According to RPBE//rev-vdW-DF2, H–I bond scission in adsorbed HI to give adatoms on oxygen-precovered Mo(110) (10.7 O atoms/nm²) (slab cell with a surface area of 1.12 nm²) (remark: the layer has a lower arrangement that the search missed; any barrier to entering the layer is left out; the saddle is mainly another motion than the bond's breaking) has an apparent activation barrier, referenced to the gas-phase reactant of 0.20 eV.